Compound & Space group & System & Functional & Remark & Result \\
\hline
low-density a-InGaZnO4 (ρ = 4.75 g/cm³) & - & O atom (bonded to 3 In and 1 Zn; 3.18 Å from the defect) at an O vacancy (charge 0; the missing O was bonded to 3 In; nearest metals In at 1.8 Å, In at 1.9 Å, In at 2.3 Å, Ga at 3.2 Å and Zn at 3.6 Å) & HSE06 on r2SCAN geometries & such values missed their lab check; a learned potential made the glass & ¹⁷O quadrupolar coupling constant C_Q 3.50 MHz \\
amorphous HfO2 surface bearing 6.7 OH groups per nm² & - & (cyclopentadienyl)tris(dimethylamido)hafnium adsorbed on a full inhibitor layer of benzenethiol (bound by PhSH + OH* → C6H5S* + H2O; 4.2 per nm²), less one molecule per cell,, cell footprint 1.19 nm² & r2SCAN+rVV10 & one patch of a glass that a learned potential made & closest H···S contact, H of the molecule to S of an inhibitor 2.73 angstrom; height of the precursor Hf atom above the topmost heavy atom of the undisturbed layer 1.4 angstrom; q_Bader of the adsorbed molecule -0.01 e \\
SiH4 adsorbed on fluorinated bixbyite Y2O3(111) with 9.3 F per nm² & - & intact molecule, surface coverage 0.52 nm^-2 & r2SCAN+rVV10 & one of several forms of this termination & shortest H_ads–Y_surf bond distance 2.30 angstrom; shortest Si_ads–O_surf bond distance 1.85 angstrom; largest adsorption-induced change in Si-H bond length 0.077 angstrom \\
solid C4H9F3Ge (SMILES [CH3][Ge]([CH3])([CH3])[C](F)(F)F) & - & hypothetical molecular crystal, P21/m, primitive cell containing 2 f.u., structure prototype: the Si analog & rev-vdW-DF2 & this method missed its lab check on differences between like compounds; probably too high, as the crystal has no thermal expansion or disorder & ΔS_sub(298 K, 1 bar) 169 J/(mol K) \\
CoSi2 & Fm-3m & Na on Si's site & DFT (r2SCAN) & - & QTAIM atomic charge q(Na) 0.73 e; magnetic moment on the Na atom 0.0 Bohr magnetons; defect relaxation volume 8.3 Å^3; minimum Na-Co distance 2.41 angstrom; minimum Na-Si distance 2.74 angstrom \\
CH2NCH on the silicon-terminated IrSi(011) surface, Miller index referred to axes b < a < c & - & - & r2SCAN+rVV10//rev-vdW-DF2 & the same calculation in rev-vdW-DF2 missed its lab check & energy of formation from CH4(g), NH3(g) and H2(g) 2.78 eV \\
Ge–O bond cleavage in Ge(OH)F2-OGe(OH)3 (a cluster model of GeO2) by HF2⁻ in aqueous solution & - & 3 additional explicit H₂O, etchant at 1 mol L⁻¹, associative reaction path & ωB97M-V/SMD//B3LYP-D4 & this method missed its lab check & G_rel of the reactant complex (RC) at 25 °C, with the infinitely separated reactants set to zero 6.1 kJ/mol; Gibbs energy of activation for TS1 measured from the separated reactants (Ge-F formation and H transfer, 25 °C) 19.7 kJ/mol; ΔG for forming the first intermediate, an adduct, from the separate reactants at 25 °C -39.3 kJ/mol; Gibbs free energy ΔG at 25 °C of the second transition state, in which the Ge–F bond forms and hydrogen is transferred, referenced to infinitely separated reactants -20.6 kJ/mol; Gibbs free energy change from the separated reactants to the second intermediate, an adduct, at 25 °C -55.0 kJ/mol; G(TS3, H transfer) − G(isolated reactants) at 25 °C -42.3 kJ/mol \\
vacant Ga site in freestanding monolayer GaS & - & - & rev-vdW-DF2 & one charge is never the lowest in HSE06 (negative U); such values missed their lab check & (1+/0) donor level above the valence band 0.39 eV; (1+/0) donor level below the conduction band 2.04 eV; defect level ε(+1/0) with respect to the vacuum level -6.06 eV; (0/1-) acceptor level above the valence band 0.68 eV; (0/1-) acceptor level below the conduction band 1.75 eV; defect level ε(0/-1) with respect to the vacuum level -5.76 eV \\
EtSH adsorbed on α-cristobalite SiO2(101) with 4.9 Si-CH3 per nm² & - & intact molecule, surface coverage 0.61 nm^-2 & ωB97M-V//r2SCAN+rVV10 & not checked against measurements & adsorbate binding energy Eb (more negative = stronger binding) -0.36 eV \\
orthorhombic AlZr & No. 63 & randomly distributed substitutional Zr on Al sites, 6.2 defects per 100 lattice sites, i.e. 12% of the Al sublattice & DFT-PBEsol & - & D_calc 5.34 g/cm3; volumetric strain with respect to the ideal crystal with an equal number of sites (error bar of at least 0.5 percentage points) 2.2 % \\
cubic V & No. 229 & glide by [001] on the (110) slip plane & DFT (r2SCAN) & - & slip vector magnitude 2.983 angstrom \\
substitutional N at the O site in a-InGaZnO with In:Ga:Zn = 4:2:3 & - & O site, defect-free cell: d(O–Ga) = 1.88 Å, d(O–Zn) = 2.05, 2.06 Å, d(O–In) = 2.41 Å & DFT (r2SCAN) & a learned potential made the glass; not checked against measurements, and a related check on crystals missed; one site in one model & energy of reaction of ½N2 with the oxygen vacancy of charge 0 to give a filled site of charge -1 (Fermi level at the bottom of the conduction band, negative if energetically favourable) -0.60 eV; energy of reaction of ½N2 with the oxygen vacancy of charge +2 to give a filled site of charge -1 (Fermi level at the bottom of the conduction band, negative if energetically favourable) -0.47 eV \\
interstitial H near the interface of amorphous HfO2 on amorphous SiO2 & - & 5.5 Å into the amorphous HfO2 from interface 2, bonded to 1 O at charge +2, bonded to 3 Hf at charge -1 & HISS & one site in one model; shallow levels aren't counted; a charge may be bound only by the small cell & thermodynamically stable charge state with EF at the valence band maximum of amorphous HfO2 2 e; stable charge q with the Fermi energy at the amorphous HfO2 conduction-band edge -1 e \\
Si & - & H–Sn complex (H_i–Sn_Si), N↑ − N↓ equivalent to 1 μB at q = 0 and 0 μB at q = -1 & hybrid DFT (HSE06) & one charge is never the lowest (negative U); such values missed their lab check & emission linewidth at 0 K for electron capture by the 0 charge state 0.11 eV; PL FWHM (0 K, hole capture, initial charge -1) 0.10 eV \\
3rd TS of In-As scission in InAs wet etching (etchant H2SO4, water solvent, cluster model In(OH)2(H2O)-AsH2) & - & 3 further explicit waters, etchant at 1 mol/L, its parts already together, a path on which the metal first binds the new group; at this point: In-O forms & ωB97M-V/SMD//B3LYP-D4 & - & bond order (Wiberg) of the In–As linkage to the departing fragment 0.64; IAO charge on the central In atom 1.42 e; partial charge on the leaving arsenic from intrinsic atomic orbital analysis 0.35 e; Wiberg index for the partially formed In-O bond 0.16 \\
gaseous GaCl(NMe2)2 & - & name: chlorobis(dimethylamido)gallium & ωB97M-V//ωB97X-D3(BJ) & - & IP_vert 8.13 eV \\
amorphous multicomponent oxide with In, Ga and Zn cations in a mole ratio of 2:1:2 & - & In atom (bonded to 4 O and 1 H; to 4 O without the defect; 2.05 Å from the defect) at interstitial H (charge -1; as H on metal; nearest metals Zn at 1.6 Å, In at 2.0 Å, Zn at 2.8 Å, Zn at 3.5 Å and Zn at 3.6 Å) & DFT (r2SCAN) & not checked against measurements; a learned potential made the glass; usually not the lowest form at this charge; without the cell's charged background, about 0.2 eV higher per unit of positive charge; with the core hole its sign may differ & initial-state In 1s core-level shift (CLS) from the mean In binding energy in the defect-free film -0.33 eV; initial-state indium 1s core-electron binding energy minus that of the same atom without the defect -0.27 eV \\
Na adatom on free-standing 1H-WSe2 monolayer with a W monovacancy & - & deposited from above, final relaxed position, 80 atoms in the periodic sheet & HSE06+rVV10 on r2SCAN+rVV10 geometries & - & energy of the highest occupied state referenced to the atom-side vacuum level -4.67 eV; absolute LUMO level on the vacuum scale, atom side -3.97 eV \\
an isolated pair of neutral Li and Au atoms & - & lowest electronic state found, spin-unrestricted & scalar-relativistic r2SCAN & - & expectation value of S² at a separation of 1.5 Å 0.00; expectation value of S² at a separation of 1.6 Å 0.00; expectation value of S² at a separation of 1.8 Å 0.00 \\
gas-phase reaction AlH2(tBu) → AlH + isobutane & - & - & transition-state theory on ωB97M-V//PBE0-D3(BJ) & not checked against measurements & log10 k_uni (s⁻¹) in the high-pressure limit at 200 °C -14.2; log10 k_uni (s⁻¹) in the high-pressure limit at 300 °C -9.4; log10 k_uni (s⁻¹) in the high-pressure limit at 400 °C -6.1 \\
Pb-doped antipolar orthorhombic Pbca Hf0.5Zr0.5O2 with 6.25% Pb on the cation sites and 3.12% charge-compensating O vacancies on the O sites & - & fully relaxed, single Hf15Zr15Pb2O62 SQS & DFT (r2SCAN) & not checked against measurements & smallest of the three pseudocubic lattice parameters 5.015 angstrom; intermediate pseudocubic lattice parameter 5.122 angstrom; longest pseudocubic lattice constant 5.279 angstrom \\
reaction Ru(PhEt)(chd)(g) + 16 N2O(g) → Ru(s) + C6H6(g) + 8 CO2(g) + 6 H2(g) + 16 N2(g) & - & PhEt: ethylbenzene, chd: 1,3-cyclohexadiene & ωB97M-V with measured sublimation enthalpies & this method missed its lab check & reaction enthalpy at 298 K -48.21 eV \\
Cl substituting for one W atom at a depth of 4.6 Å in W(100) & - & - & RPBE on rescaled rev-vdW-DF2 geometries & the same calculation in rev-vdW-DF2 missed its lab check on pure metals & substitution energy of Cl for W (Cl referenced to gas-phase HCl minus ½ H2, W to solid W) 5.85 eV \\
gas-phase reaction CuI → Cu + I & - & - & a collision-limit estimate on r2SCAN-D4//PBE0-D3(BJ) & not checked against measurements & log10 of the upper limit to the high-pressure-limit rate constant (s⁻¹) at 200 °C -15.9; log10 of the upper limit to the high-pressure-limit rate constant (s⁻¹) at 300 °C -10.6; log10 of the upper limit to the high-pressure-limit rate constant (s⁻¹) at 400 °C -6.9 \\
Rh(111) (clean surface) & - & O atom (bonded to 3 Rh of the surface) of reacted H2O2 (split into O (on Rh) and H2O (on Rh)), coverage 1.01 × 10¹⁴ cm⁻² & RPBE ΔSCF on r2SCAN+rVV10 geometries & other products may be lower & O 1s core-level binding energy relative to EF (calibrated against one experimental peak) 530.16 eV \\
Ca-doped antipolar orthorhombic Pbca Hf0.5Zr0.5O2 with 3.12% Ca on the cation sites and 1.56% charge-compensating O vacancies on the O sites & - & fully relaxed, single Zr16Hf15CaO63 SQS & HSE06 on r2SCAN+rVV10 geometries & not checked against measurements & highest occupied electronic level measured from that of the polar Pca2_1 structure, with energies lined up at the anions -0.11 eV; conduction-band-minimum shift from the polar Pca21 phase's value, anion-aligned 0.21 eV \\
the aqueous equilibrium [Hf(OH)4(H2O)2] + H2PO2⁻ + H⁺ ⇌ [Hf(H2PO2)(OH)3(H2O)2] + H2O & - & ligand, in any protonation state: hypophosphite & PBE0-D3(BJ)/SMD//B3LYP-D4 with 12 explicit outer waters & not checked against measurements, and ωB97M-V/SMD's mean absolute error on binding constants is 1.8 log units & log_10 K (25 °C) 7.0 \\
H3PO4 attack on a GeCl3-OGeH3 cluster representing GeO2 with Ge–O bond rupture in aqueous medium & - & 3 additional explicit H₂O, etchant at 1 mol L⁻¹, associative reaction path & ωB97M-V/C-PCM//B3LYP-D4 & this method missed its lab check & product-complex free energy at 25 °C, referenced to the free reactants 32.0 kJ/mol \\
wurtzite AlN(0001) capacitor with short-circuited Al(111) electrodes & - & 8 cation planes thick, fcc Al strained to fit the film, abrupt single-domain model, polarized from bottom to top, with one N moved from the film's outermost layer into the electrode at the bottom interface, one per 58 Å², neutral cell & PBEsol with a finer k-mesh on r2SCAN+rVV10 geometries & not checked against measurements; an electrode reconstructed & energy to remove that N from the film and insert it into the electrode 1.49 eV \\
reaction of adsorbed TiCl4 with adsorbed AlH3 to give adsorbed AlH3Cl and adsorbed TiCl3 on Al-terminated γ-TiAl(110) & - & - & harmonic transition-state theory on optB88-vdW//rev-vdW-DF2 & the same calculation in rev-vdW-DF2 missed its lab check on barriers & log10(kf/s⁻¹) at 200 °C, per site at unit coverages 8.1; log10(kf/s⁻¹) at 300 °C, per site at unit coverages 8.9; log10(kf/s⁻¹) at 400 °C, per site at unit coverages 9.5 \\
amorphous In-Ga-Zn oxide (In:Ga:Zn = 5:1:6) & - & O atom (bonded to 1 In and 2 Zn; 2.72 Å from the defect) at interstitial H (charge -1; as H on metal; nearest metals Zn at 1.7 Å, Zn at 1.7 Å, Ga at 2.8 Å, Zn at 3.0 Å and In at 3.1 Å) & LAK on r2SCAN geometries & such values missed their lab check; a learned potential made the glass; usually not the lowest form at this charge & ¹⁷O quadrupolar coupling constant C_Q 3.36 MHz \\
Si(100)-(2×1), with one H on each dimer atom versus methylated amorphous SiO2 (a model of SiOCH), with 2.8 Si-CH3 and 1.4 OH per nm² & - & initial uptake of Si2Cl6 after the inhibitor (dimethylamino)trimethylsilane (100 Pa; a layer with a one-molecule gap in each cell wherever it stays, which leaves SiOCH with none), P_prec = 10 Pa & transition-state theory on r2SCAN+rVV10 (no better than guessing on published processes) & this method missed its lab check on sticking probabilities; first steps on ideal surfaces, not a film's selectivity; one patch of a glass that a learned potential made; the limits are for a further step that takes 1 s or no time; the slab may have a lower form; this approach missed its lab check on selectivity & log10 relative uptake rate (H-terminated Si vs. SiOCH, 250 °C, lower limit) -9.5; log10 relative uptake rate (H-terminated Si vs. SiOCH, 400 °C, lower limit) -7.1; log10 relative uptake rate (H-terminated Si vs. SiOCH, 550 °C, lower limit) -5.6; upper limit of the log10 uptake rate ratio, H-terminated Si vs. SiOCH, at 250 °C -6.4; upper limit of the log10 uptake rate ratio, H-terminated Si vs. SiOCH, at 400 °C -4.7; upper limit of the log10 uptake rate ratio, H-terminated Si vs. SiOCH, at 550 °C -3.6 \\